r2SCAN run on tetragonal MgCo8 (space group I4/mmm, #139) finished: mean atoms-in-molecules (AIM) charge on Mg = 1.58 e, mean atoms-in-molecules (AIM) charge on Co = -0.20 e